{"formula": "RbCuF3", "sg": "P4/mbm", "case": "neutral rubidium interstitial (Rb_i), 30-atom cell, from the pure elements", "xc": "DFT (r2SCAN)", "formation energy [eV]": 1.5}
{"formula": "Be5Zn5S8Te2", "sg": "Cm", "case": "neutral tellurium interstitial (Te_i), 40-atom cell, from the pure elements", "xc": "hybrid DFT (HSE06)", "formation energy [eV]": 4.3}
{"formula": "PdTeSe", "sg": "P21/m", "case": "neutral selenium interstitial (Se_i), 48-atom cell, from the pure elements", "xc": "optB88-vdW", "remark": "doubtful: it includes the strain energy of another functional's geometry", "formation energy [eV]": 3.0}
{"formula": "YIrZn", "sg": "P31m", "case": "neutral yttrium interstitial (Y_i), 27-atom cell, from the pure elements", "xc": "hybrid DFT (HSE06)", "remark": "doubtful: it includes the strain energy of another functional's geometry", "formation energy [eV]": 2.5}
{"formula": "Sc6CoAg2", "sg": "Amm2", "case": "neutral missing silver atom (v_Ag), 27-atom cell, from the pure elements", "xc": "DFT-PBEsol", "formation energy [eV]": 1.4}
{"formula": "GaAl3Sb4", "sg": "I-42m", "case": "neutral antimony-on-gallium antisite defect (Sb_Ga), 32-atom cell, from the pure elements", "xc": "r2SCAN+SOC", "remark": "doubtful: it includes the strain energy of another functional's geometry", "formation energy [eV]": 1.8}
{"formula": "InGa5AlAs7", "sg": "R3m", "case": "neutral As vacancy (site 7 of 7), 42-atom cell, from the pure elements", "xc": "DFT-PBEsol", "remark": "doubtful", "formation energy [eV]": 3.1}
{"formula": "YAg5Al7", "sg": "C2", "case": "neutral missing aluminum atom (v_Al) (next to 4 Ag and 6 Al), 26-atom cell, from the pure elements", "xc": "DFT (LDA)", "remark": "doubtful: it includes the strain energy of another functional's geometry", "formation energy [eV]": 0.8}
{"formula": "Ag2MnAlS4", "sg": "I-4", "case": "neutral missing silver atom (v_Ag) (site 1 of 2), 32-atom cell, from the pure elements", "xc": "DFT (r2SCAN)", "formation energy [eV]": 1.3}
{"formula": "RbTlClBr", "sg": "P4/mmm", "case": "neutral Cl-on-Br antisite, 32-atom cell, from the pure elements", "xc": "DFT (r2SCAN)", "formation energy [eV]": -0.3}
{"formula": "InGa6P7", "sg": "R3m", "case": "neutral indium-on-phosphorus antisite defect (In_P) (site 4 of 7), 42-atom cell, from the pure elements", "xc": "MACE-MPA-0+D3(BJ) (machine-learned potential)", "formation energy [eV]": 2.4}
{"formula": "TiMo3S6Se2", "sg": "Pmm2", "case": "neutral missing sulfur atom (v_S) (next to 2 Mo and 1 Ti), 24-atom cell, from the pure elements", "xc": "mBEEF", "remark": "doubtful: it includes the strain energy of another functional's geometry", "formation energy [eV]": 1.8}
{"formula": "Ba6PN2", "sg": "P-1", "case": "neutral missing barium atom (v_Ba) (next to 3 N), 36-atom cell, from the pure elements", "xc": "DFT (r2SCAN)", "formation energy [eV]": 0.8}
{"formula": "Sc2CoSnO6", "sg": "R3", "case": "neutral Sc-on-Co antisite, 40-atom cell, from the pure elements", "xc": "DFT (LDA)", "remark": "doubtful: it includes the strain energy of another functional's geometry", "formation energy [eV]": -7.4}
{"formula": "TaNbMo2C2", "sg": "P3m1", "case": "neutral boron at an interstitial site (B_i), 24-atom cell, from the pure elements", "xc": "DFT (r2SCAN)", "formation energy [eV]": 0.3}
{"formula": "ZrIn6", "sg": "Fm-3m", "case": "neutral missing indium atom (v_In), 28-atom cell, In-rich", "xc": "hybrid DFT (HSE06)", "remark": "doubtful: it includes the strain energy of another functional's geometry", "formation energy [eV]": 0.0}
{"formula": "TaNi6In", "sg": "P4/mmm", "case": "neutral indium-on-tantalum antisite defect (In_Ta), 32-atom cell, from the pure elements", "xc": "DFT-PBEsol", "formation energy [eV]": 1.6}
{"formula": "Pt5S4Se5Te", "sg": "P3m1", "case": "neutral missing platinum atom (v_Pt) (site 2 of 5), 45-atom cell, from the pure elements", "xc": "rVV10", "formation energy [eV]": 2.9}
{"formula": "Ca4AuAgN2", "sg": "Pm", "case": "neutral missing silver atom (v_Ag), 32-atom cell, from the pure elements", "xc": "hybrid DFT (HSE06)", "remark": "doubtful: it includes the strain energy of another functional's geometry", "formation energy [eV]": 0.2}
{"formula": "HgZn3STe3", "sg": "P3m1", "case": "neutral mercury-on-sulfur antisite defect (Hg_S), 32-atom cell, from the pure elements", "xc": "DFT (r2SCAN)", "formation energy [eV]": 3.2}
{"formula": "SnSi6Ge7", "sg": "Cm", "case": "neutral Si vacancy (site 4 of 6), 42-atom cell, from the pure elements", "xc": "DFT-PBEsol", "remark": "doubtful", "formation energy [eV]": 2.2}
{"formula": "Ba4In2O", "sg": "P21/m", "case": "neutral missing oxygen atom (v_O), 28-atom cell, from the pure elements", "xc": "DFT-PBEsol", "formation energy [eV]": 5.3}
{"formula": "HgZn2SSe2", "sg": "I-4m2", "case": "neutral Se-on-S antisite, 30-atom cell, from the pure elements", "xc": "hybrid DFT (HSE06)", "remark": "doubtful: it includes the strain energy of another functional's geometry", "formation energy [eV]": 0.1}
{"formula": "SnSi10C", "sg": "Pm", "case": "neutral missing silicon atom (v_Si) (site 1 of 10), 48-atom cell, from the pure elements", "xc": "DFT (r2SCAN)", "formation energy [eV]": 3.0}